crystal  symmetry  case  theory  remark  surface energy referenced to the bulk and molecular H2 [J m⁻²]
elemental silicon (Si)  -  (111) surface, d_slab = 9.4 Å, hydrogen termination  rSCAN  doubtful: it includes the strain energy of another functional's geometry  0.100
hexagonal ordered Si0.5Ge0.5 (10-10)  #186  d_slab = 13.6 Å, hydrogen termination  PBE  doubtful: it includes the strain energy of another functional's geometry  0.209
4H-Ge  P63/mmc  (0001) surface, 6.7 Å film, hydrogen-capped  PET-MAD-S 1.6 (machine-learned potential)  -  0.339
3C-carborundum (110)  #216  d_slab = 7.7 Å, hydrogen termination  PBE+D3(BJ)  doubtful: it includes the strain energy of another functional's geometry  0.189
SnGe  R-3m  (0001) surface, 7.2 Å film, hydrogen-capped  r2SCAN  doubtful: it includes the strain energy of another functional's geometry  0.422
trigonal SnSi2Ge3 (11-20)  #156  d_slab = 8.1 Å, hydrogen termination  PBE  doubtful: it includes the strain energy of another functional's geometry  0.202